Computed values

Q: What does r²SCAN+rVV10 give for ZrCl$_4$ adsorbate on a bare β-Ga$_2$O$_3$(010) slab (coverage 0.73 per nm², reacted: split into ZrCl3 (on Ga and O) and Cl (on Ga), 1 Zr-Cl bond opened) (remark: not checked against measurements; the surface is metastable, as it has a lower form; other products may be lower)?
A: The reactive adsorption energy from the gas (negative if exothermic) is -4.47 eV.

Q: What does detailed balance with unit sticking on rev-vdW-DF2 give for CO2 adsorbed on Si-terminated ZrSi2(021) (axes c < a < b) (remark: this method missed its lab check on binding energies)?
A: The log10 of the desorption rate constant in s⁻¹ (200 °C) is 8.4, the log10 of the desorption rate constant in s⁻¹ (300 °C) is 9.8 and the log10 of the desorption rate constant in s⁻¹ (400 °C) is 10.8.

Q: What does PBEsol give for the solute W on the (111) surface of Cu [Fm-3m] (unreconstructed, with the B step (close-packed, with a triangular microfacet), on the vicinal (332) surface with terraces 11.7 Å wide, one W per 7.6 Å of step, with W in place of a top-layer Cu atom at the step's foot)?
A: The height above the unrelaxed step edge is -2.02 Å, the offset from the unrelaxed step edge towards the lower terrace is 0.79 Å and the shortest W-Cu distance is 2.51 Å.

Q: What does ωB97M-V//ωB97X-D3(BJ) give for the gas-phase dissociative electron attachment e⁻ + Sn(O)H → SnH + O⁻ (remark: not checked against measurements)?
A: The thermochemical threshold energy at 0 K is 2.05 eV.

Q: What does r²SCAN ΔSCF give for a Ga atom (with a share of the trapped electrons; neighbours O at 1.85, 1.90 and 1.94 Å; nearest metal Ga at 2.54 Å; 1.61 Å from the defect) at an O vacancy (charge 0; the missing O was bonded to 1 In and 2 Ga; nearest metals Ga at 1.6 Å, Ga at 1.6 Å, In at 2.7 Å, Ga at 3.2 Å and Zn at 3.3 Å) in amorphous multicomponent oxide with In, Ga and Zn cations in a mole ratio of 2:1:2 (remark: not checked against measurements; a learned potential made the glass)?
A: The core-level Ga 2p binding-energy shift (relative to its element's mean in the defect-free film) is -0.27 eV.

Task: estimate the r²SCAN+rVV10 result for wurtzite GaN with La on 16.7% of the cation sites (stress-free, one quasi-random Ga40La8N48 cell) (remark: not checked against measurements).
Answer: static permittivity perpendicular to c (at fixed strain) 12.75 and static permittivity along c (at fixed strain) 14.41

Task: estimate the HSE06 (relaxed in HSE06) + transition-state theory with r²SCAN prefactors result for oxygen vacancy point defect in non-crystalline In$_2$O$_3$ (180-atom cell, configuration 7) (remark: a learned potential made the glass; not checked against measurements; corrected for the glass's own relaxation).
Answer: activation energy of the defect's diffusivity (charge +2, 100 to 400 °C) 1.63 eV and log10 of the diffusivity's Arrhenius prefactor in cm²/s (charge +2, 100 to 400 °C) 0.4

Q: What does LDA give for Ce-substituted rutile TiO$_2$ (1 Ce_Ti per 8-f.u. cell) (stress-free, space group P1, the ideal rutile cell's axes a ≤ b) (remark: not checked against measurements; functionals disagree on how polar it is; the cell is polar, so this may be a frozen ferroelectric's response; undoped rutile TiO2 comes out much too soft; includes local shifts around the defects)?
A: The ionic polarization from formal charges is 3.4 μC/cm².

Q: What does PBE0-D3(BJ) on r²SCAN+rVV10 geometries give for the reaction Si-O + NH3 → Si-NH2 + H-O of one molecule with one Si-O bond in organosilicate glass (SiCOH) with one methyl group to three Si (modelled as Si30C10O55H30) (mean over 3 typical bonds) (remark: the same calculation in r2SCAN+rVV10 missed its lab check on reaction energies; the glass is a bond-switching model)?
A: The reaction energy (from the free gas and the empty glass, negative if favourable) is 1.07 eV.

Task: estimate the LAK on r²SCAN geometries result for an In atom (neighbours O at 2.10, 2.15, 2.17, 2.20, 2.21 and 2.21 Å; nearest metal Zn at 2.93 Å; 4.2 Å from the defect) at interstitial H (charge 0; as H on metal; nearest metals Zn at 1.7 Å, In at 2.6 Å, In at 2.7 Å, Zn at 3.0 Å and Ga at 3.0 Å) in amorphous multicomponent oxide with In, Ga and Zn cations in a mole ratio of 3:1:2 (remark: a learned potential made the glass; the structure isn't a minimum in HSE06; this form is never the stable one in HSE06).
Answer: net s spin on the atom (in its PAW sphere) 0.001 electrons, net p spin on the atom (in its PAW sphere) 0.002 electrons and net d spin on the atom (in its PAW sphere) 0.002 electrons

Q: What does rev-vdW-DF2 on r²SCAN+rVV10 geometries give for one V atom on free-standing monolayer 1T-PtSe2 with one Se vacancy in the upper face (remark: not checked against measurements)?
A: The barrier to pass through the sheet from where it lands (from above) is 2.43 eV.

Q: What does HSE06 give for H_i near the pseudomorphic Si$_{0.5}$Ge$_{0.5}$/Si(001) interface (4.1 Å from interface 1 into the Si, q = +1: bonded to 2 Si, q = -1: bonded to 1 Si) (remark: one site in one model; a metastable level; this method missed its lab check)?
A: The vertical level above valence band of Si0.5Ge0.5 (charge 0 to +1) is 0.36 eV, the relaxation energy after the vertical transition (charge 0 to +1) is 0.04 eV and the mass-weighted displacement ΔQ between the charge states (+1/0) is 0.8 amu^½ Å.

Q: What does DLPNO-CCSD(T)/CBS//B3LYP-D4 plus ωB97M-V/SMD solvation give for Si–O bond scission by water in the aqueous phase for silicon oxynitride modeled as the Si(NH$_2$)$_2$(OH)-OSiH$_3$ cluster (associative pathway in pure water, 3 extra explicit H2O) (remark: this method missed its lab check; the change with temperature is unreliable; probably overstates the barrier, as another protonated group would leave first)?
A: The log10 of the Eyring rate per bond in s⁻¹ (80 °C, in pure water) is 0.9 and the log10 of the Eyring rate per bond in s⁻¹ (160 °C, in pure water) is 1.5.

Q: What does optB88-vdW//r²SCAN+rVV10 give for the reaction [C2H5O]* + Mo(PhEt)2 → [C2H5O]Mo(PhEt)* + PhEt (Mo(PhEt)2 = bis(ethylbenzene)molybdenum) at a full inhibitor layer of ethanol (bound by EtOH → C2H5O* + ½ H2; 5.9 per nm²), less one molecule per cell, on clean Mo(110) (cell footprint 1.54 nm²) (remark: not checked against measurements; from a constrained structure, not a true saddle; the reference layer relaxed to a lower form)?
A: The transition-state energy (relative to the separated reactants) is 1.83 eV and the activation barrier (from the adsorbed state) is 2.75 eV.

Task: estimate the r²SCAN+rVV10 result for Ge-substituted rutile TiO$_2$ (7 Ge_Ti per 8-f.u. cell) (one quasi-random cell, stress-free, space group Immm) (remark: not checked against measurements).
Answer: calculated band gap 2.40 eV

Task: estimate the LAK on r²SCAN geometries result for an O atom (bonded to 1 In, 1 Ga and 1 Zn; 2.86 Å from the defect) at an O vacancy holding one H (charge +1; as H on metal; the missing O was bonded to 2 Ga and 1 Zn; nearest metals Ga at 1.7 Å, Zn at 1.8 Å, Ga at 2.1 Å, Zn at 3.6 Å and In at 3.6 Å) in amorphous phase of InGaZnO$_4$ (3 K/ps quench) (remark: such values missed their lab check; a learned potential made the glass; includes a lasting rearrangement of the glass).
Answer: quadrupole coupling C_Q of ¹⁷O 4.81 MHz

Q: What does PBEsol ΔSCF on r²SCAN+rVV10 geometries give for a Cl atom (bonded to Ga of the surface) of the adsorbed product of the step MoO2Cl2 → MoO2Cl* + Cl* on bare GaN(10-10) (coverage 1.01 per nm²) (remark: its lab check passed, but had no case like this; the product may have lower forms)?
A: The core-level Cl 2p3/2 binding energy (from the vacuum level of the adsorbate-free surface, calibrated to one measured line) is 203.15 eV.

Task: estimate the r2SCAN result for substitutional Bi solute on the Sb site at a coherent (111) twin boundary in GaSb [F$\bar{4}$3m] (rotational twin, defect charge q = 0).
Answer: Bader charge of Bi (on the site nearest the fault plane) -0.30 e, distance from Bi to its nearest atom (on the site nearest the fault plane) 2.718 Å, Bader charge of Bi (far from the fault) -0.30 e, distance from Bi to its nearest atom (far from the fault) 2.716 Å and relaxation volume (far from the fault) 5.9 Å³

Q: What does optB88-vdW//r²SCAN+rVV10 give for the reaction triazole → C2H2N3* + H* (by N-H scission, opening one of the surface's Si-N bonds; triazole = 1,2,4-triazole) on amorphous Si$_3$N$_4$ with surface densities of 4.3 NH$_2$ and 4.3 NH per nm² (cell footprint 1.16 nm²) (remark: not checked against measurements; its edge-sharing tetrahedra may be unusually reactive; one patch of a glass that a learned potential made; the slab has a lower form)?
A: The reaction energy (from the separated reactants to the adsorbed products) is -1.00 eV.

Q: What does rev-vdW-DF2//r²SCAN+rVV10 give for the reaction BH3(g) + H* → BH2* + H2(g) (exchange with a surface group; the two bonds swap partners) at a surface Si atom on H-covered Si(111) (1.15 nm² cell) (remark: not checked against measurements; a higher saddle may lie on the way; no saddle was found)?
A: The activation barrier (from the adsorbed state) is 0.74 eV.

Task: estimate the transition-state theory on ωB97M-V//r²SCAN+rVV10 result for the reaction RuO2(OH)(μ-O)* + H2 → RuHO2(μ-O)* + H2O on methylated amorphous SiO2 (a model of SiOCH), with 2.8 Si-CH3 and 1.4 OH per nm², carrying the product of C-H* + RuO4 → C-(RuO4·H)* (surface cell area 1.45 nm², p = 10 Pa) (remark: not checked against measurements; one patch of a glass that a learned potential made; the slab may have a lower form; with estimated vibrations).
Answer: log10 of the rate constant of the reaction from the adsorbed state in s⁻¹ (250 °C) -3.7

Q: What does RPBE//rev-vdW-DF2 give for CCC adsorbed on Si-terminated Mo5Si3(110) (remark: the same calculation in rev-vdW-DF2 missed its lab check)?
A: The formation energy (against CH4(g) and H2(g)) is 5.81 eV.

Task: estimate the optB86b-vdW result for a parallel bilayer of PtSe2 on ZrS2 midway between AbC AbC and AbC BcA stacking (site order bottom to top, uppercase = anion, coherently strained layers) (remark: not checked against measurements).
Answer: electrostatic potential step (vacuum above minus below) 97.4 mV

Task: estimate the transition-state theory with Eckart tunneling on CCSD(T)//ωB97X-D3(BJ) result for the gas-phase oxidative addition of HI to Rh(CH$_2$CHCH$_2$)(CO)$_2$ to form RhH(CH$_2$CHCH$_2$)I(CO)$_2$ (remark: the same calculation in ωB97M-V missed its lab check on rates; part of the path wasn't followed, so the barrier may be higher; overstated, as the saddle lies below the reactants; may be far slower at low pressure; its basis overbinds saddles with such heavy atoms, so the barrier is probably too low).
Answer: log10 of the rate constant in cm³ molecule⁻¹ s⁻¹ (100 °C, high-pressure limit) -12.5, log10 of the rate constant in cm³ molecule⁻¹ s⁻¹ (200 °C, high-pressure limit) -12.7, log10 of the rate constant in cm³ molecule⁻¹ s⁻¹ (300 °C, high-pressure limit) -12.9 and log10 of the rate constant in cm³ molecule⁻¹ s⁻¹ (400 °C, high-pressure limit) -12.9